Simulation summary

Task: estimate the TASK result for As2In3Sb in #71 ((001)-plane biaxial strain: +1%).
Answer: density of states within about 0.2 eV of the Fermi energy 0.500 states/eV per atom

Task: estimate the DFT-r2SCAN result for Bi2Se3 in #166 (pressure: 2 GPa).
Answer: density of states within about 0.2 eV of the Fermi energy 0.179 states/eV per atom

Task: estimate the r²SCAN+D3(BJ) result for S3SnTa2Te3 in #8 (remark: doubtful).
Answer: density of states within about 0.2 eV of the Fermi energy 0.309 states/eV per atom

Q: What does DFT (LDA) give for PSr in #194 (starting from the wurtzite structure)?
A: The density of states within about 0.2 eV of the Fermi energy is 1.689 states/eV per atom and the ⟨vF⟩ is 1.823 10⁵ m/s.

Q: What does DFT-r2SCAN give for CHf2N3Zr2 in #156 (+3% biaxial strain in (0001), no Poisson relaxation)?
A: The density of states within about 0.2 eV of the Fermi energy is 0.247 states/eV per atom and the mean biaxial stress (tension positive) is 17.52 GPa.

Q: What does SCAN give for Cu2HfZn in #123?
A: The density of states within about 0.2 eV of the Fermi energy is 0.632 states/eV per atom and the ⟨vF⟩ is 5.165 10⁵ m/s.

Task: estimate the DFT-r2SCAN result for WIrNi2 in I4/mmm (on the lattice of WCoNi2).
Answer: density of states within about 0.2 eV of the Fermi energy 0.636 states/eV per atom, ⟨vF⟩ 4.060 10⁵ m/s and largest local spin magnetic moment μ_spin 0.000 μB

Q: What does DFT (LDA) give for Ta2IrAl5 in C2/m (+3.6% uniaxial strain along [010])?
A: The density of states within about 0.2 eV of the Fermi energy is 0.559 states/eV per atom.